Compound	Functional	Remark	Forward reaction barrier relative to the local minimum directly before the TS [eV]	Intrinsic reverse barrier from the local minimum adjoining the transition state on the product side [eV]
CHNH* → HCN* + H* on Ru(101̄1)	non-spin-polarized r²SCAN+rVV10//rev-vdW-DF2 in VASP	the same calculation in rev-vdW-DF2 missed its lab check; these minima needn't be the lowest	1.171	1.091